Relaxed structures from a DFT study of the aqueous cleavage of the Si-O bond of Si(CH3)(OH)2-OSiH3 (a cluster model of a low-k organosilicate) by water; 6 further explicit waters

They can include metastable forms and fragments. Learned potentials proposed many of the starting structures.

The reactants' complex (1 C, 22 H, 10 O and 2 Si atoms, singlet), relaxed in B3LYP-D4 in a continuum of water:
35
pbc="F F F"
C 2.002 0.947 -2.251
Si 0.375 1.063 -1.398
O 0.475 1.657 0.133
O -0.299 -0.445 -1.401
O -0.63 2.096 -2.18
Si -1.966 3.049 -2.047
O -1.78 1.202 1.777
O -1.136 -2.717 1.399
O -2.563 -0.712 0.029
O 3.246 -1.584 0.601
O 1.882 0.389 1.97
O 0.965 -2.659 -0.469
O -0.345 -0.783 3.135
H 1.883 0.55 -3.272
H 2.479 1.937 -2.315
H 2.676 0.275 -1.697
H 1.055 1.182 0.803
H -1.178 -0.558 -0.949
H -2.15 3.758 -3.334
H -1.787 4.036 -0.954
H -3.161 2.217 -1.761
H -1.041 1.515 1.21
H -1.342 0.572 2.391
H -0.38 -2.824 0.78
H -1.763 -2.147 0.904
H -3.439 -0.592 -0.366
H -2.434 0.035 0.674
H 3.743 -1.169 -0.12
H 2.479 -2.024 0.16
H 1.162 -0.08 2.452
H 2.401 -0.319 1.518
H 1.036 -3.349 -1.145
H 0.547 -1.881 -0.917
H -0.617 -1.562 2.579
H -0.398 -1.075 4.058

The products' complex (1 C, 22 H, 10 O and 2 Si atoms, singlet), relaxed in B3LYP-D4 in a continuum of water:
35
pbc="F F F"
C -1.228 2.201 2.884
Si -0.438 1.021 1.711
O -1.288 -0.392 1.607
O -0.385 1.726 0.212
O 1.443 0.604 -1.48
Si 2.222 1.421 -2.701
O -0.253 -2.883 2.298
O 1.177 -3.043 -0.124
O -2.7 -0.782 -0.666
O 2.556 -0.805 0.463
O -2.717 1.862 -1.261
O -0.312 -1.6 -1.853
O 1.071 0.662 2.251
H -0.628 3.119 2.99
H -2.231 2.484 2.526
H -1.339 1.743 3.88
H -1.86 -0.556 0.814
H 0.254 1.352 -0.444
H 1.158 2.058 -3.508
H 3.009 0.482 -3.537
H 3.13 2.455 -2.144
H 0.266 -3.067 1.487
H -0.633 -1.995 2.122
H 0.589 -2.604 -0.799
H 1.98 0.098 -0.801
H -3.556 -1.236 -0.689
H -2.86 0.146 -0.979
H 3.515 -0.91 0.55
H 2.182 -1.71 0.287
H -1.864 1.932 -0.769
H -2.498 2.082 -2.18
H 0.218 -0.778 -1.805
H -1.185 -1.364 -1.466
H 1.561 -3.818 -0.559
H 1.645 0.093 1.683

An intermediate (1 C, 22 H, 10 O and 2 Si atoms, singlet), relaxed in B3LYP-D4 in a continuum of water:
35
pbc="F F F"
C 3.134 0.054 0.696
Si 1.325 0.037 0.187
O 0.776 1.209 -0.923
O 0.716 1.108 1.465
O 1.633 -1.059 -1.296
Si 2.91 -1.763 -2.018
O -3.183 0.672 2.9
O -2.308 -1.254 1.165
O -0.751 -1.59 -2.458
O -1.792 2.029 -0.989
O -2.634 -0.366 -1.176
O 0.37 -1.233 0.812
O -1.534 2.463 1.71
H 3.544 -0.967 0.759
H 3.734 0.598 -0.053
H 3.295 0.542 1.668
H 0.962 0.929 -1.832
H 0.881 0.749 2.347
H 3.952 -0.777 -2.416
H 3.565 -2.78 -1.148
H 2.441 -2.454 -3.249
H -2.599 1.4 2.565
H -2.913 0.53 3.819
H -1.317 -1.213 1.166
H -2.565 -0.74 -0.201
H -0.685 -1.315 -3.385
H -1.904 2.313 -0.052
H -2.616 -0.594 1.836
H -0.825 1.798 -1.018
H -1.901 -0.839 -1.711
H -2.351 0.631 -1.113
H 0.139 -1.39 -2.055
H 0.486 -2.047 0.299
H -0.654 1.981 1.624
H -1.331 3.337 2.075
